compound; symmetry; theory; remark; net moment [μB/atom]
orthorhombic AgCuO4V; Pnma; r2SCAN; -; 0.0
orthorhombic CoDySn; Pnma; PBEsol; "4f moments left out; the magnetic order is undecided"; 0.0
orthorhombic MoO3Y; Pnma; r2SCAN+U; -; 0.0
monoclinic BiCdP; C2; r2SCAN+rVV10; -; 0.0